Computed values

Formula & Case & Theory & Remark & Energy cost of removing a neutral SiF group with both fragment and surface held rigid [eV] \\
\hline
β-Si3N4(0001) with 6.0 F and 6.0 NH per nm² & recoil ejection of SiF from the surface, SiF launched as a whole along the outward normal, its Si having 3 bonds to surface N and lying 1.28 Å below the outermost atom, 1.50 nm² surface cell, T = 0 K & HSE06 on r2SCAN geometries & not checked against measurements & 13.37 \\